Computed values

| compound | space group | method | result |
|---|---|---|---|
| SnLaSb2 | P4/nmm | r2SCAN+rVV10 | La 5d PDOS at EF (states/eV/La atom) 0.34; La 4f PDOS at EF (states/eV/La atom) 0.13; Sn 5s PDOS at EF (states/eV/Sn atom) 0.092; Sn 5p PDOS at EF (states/eV/Sn atom) 0.40; Sb 5s PDOS at EF (states/eV/Sb atom) 0.027; Sb 5p PDOS at EF (states/eV/Sb atom) 0.54 |
| NbTaSb4 | Cm | DFT (r2SCAN) | Ta 5d PDOS at EF (states/eV/Ta atom) 0.23; Nb 4d PDOS at EF (states/eV/Nb atom) 0.23; Sb 5s PDOS at EF (states/eV/Sb atom) 0.006; Sb 5p PDOS at EF (states/eV/Sb atom) 0.048 |
| SrHfTiIr2 | I-4m2 | DFT (r2SCAN) | Sr 4d PDOS at EF (states/eV/Sr atom) 0.47; Hf 5d PDOS at EF (states/eV/Hf atom) 0.90; Ti 3d PDOS at EF (states/eV/Ti atom) 1.51; Ir 5d PDOS at EF (states/eV/Ir atom) 0.20 |
| AgCu2Sc8 | C2/m | DFT (r2SCAN) | Sc 3d PDOS at EF (states/eV/Sc atom) 0.71; Cu 3d PDOS at EF (states/eV/Cu atom) 0.065; Ag 4d PDOS at EF (states/eV/Ag atom) 0.061 |
| MoW | P4/nmm | DFT (r2SCAN) | W 5d PDOS at EF (states/eV/W atom) 0.39; Mo 4d PDOS at EF (states/eV/Mo atom) 0.44 |
| Sn2AgCuSc2 | P3m1 | DFT (r2SCAN) | Sc 3d PDOS at EF (states/eV/Sc atom) 0.32; Cu 3d PDOS at EF (states/eV/Cu atom) 0.038; Ag 4d PDOS at EF (states/eV/Ag atom) 0.028; Sn 5s PDOS at EF (states/eV/Sn atom) 0.003; Sn 5p PDOS at EF (states/eV/Sn atom) 0.069 |
| CaSc6Se8 | Fm-3m | DFT (r2SCAN) | Ca 3d PDOS at EF (states/eV/Ca atom) 0.13; Sc 3d PDOS at EF (states/eV/Sc atom) 0.81; Se 4p PDOS at EF (states/eV/Se atom) 0.055 |
| PtPd2Sc3 | P-3m1 | DFT (r2SCAN) | Sc 3d PDOS at EF (states/eV/Sc atom) 0.64; Pd 4d PDOS at EF (states/eV/Pd atom) 0.22; Pt 5d PDOS at EF (states/eV/Pt atom) 0.21 |
| Ir3Rh2Mo4 | C2/m | DFT (r2SCAN) | Mo 4d PDOS at EF (states/eV/Mo atom) 0.86; Rh 4d PDOS at EF (states/eV/Rh atom) 0.56; Ir 5d PDOS at EF (states/eV/Ir atom) 0.53 |
| Y3VPt12 | P4/mmm | DFT (r2SCAN) | Y 4d PDOS at EF (states/eV/Y atom) 0.16; V 3d PDOS at EF (states/eV/V atom) 1.52; Pt 5d PDOS at EF (states/eV/Pt atom) 0.66 |
| Y4RhZn2Al | R-3m | DFT (r2SCAN) | Y 4d PDOS at EF (states/eV/Y atom) 0.72; Rh 4d PDOS at EF (states/eV/Rh atom) 0.23; Zn 3d PDOS at EF (states/eV/Zn atom) 0.014; Al 3p PDOS at EF (states/eV/Al atom) 0.35 |
| AlCu2Y | Fm-3m | DFT (r2SCAN) | Y 4d PDOS at EF (states/eV/Y atom) 0.61; Cu 3d PDOS at EF (states/eV/Cu atom) 0.10; Al 3p PDOS at EF (states/eV/Al atom) 0.38 |